Simulation summary

At the DFT (PBE) level, ordered In₀.₅GaAl₀.₅O₃ (space group #146) (+0.5% uniaxial strain along [0001]) shows a theoretical E_gap of 2.7 eV.